Computed values

| formula | space group | method | Bi 6s electron count per atom (filled states) | EF-referenced center of mass of the occupied Bi 6s partial DOS [eV] | Bi 6p electron count per atom (filled states) | EF-referenced center of mass of the occupied Bi 6p partial DOS [eV] | Al 3p electron count per atom (filled states) | EF-referenced center of mass of the occupied Al 3p partial DOS [eV] |
|---|---|---|---|---|---|---|---|---|
| AlBiAsO₆ | P3̄1c, no. 163 | DFT (r2SCAN) | 1.6 | -8.78 | 1.2 | -4.90 | 0.6 | -4.60 |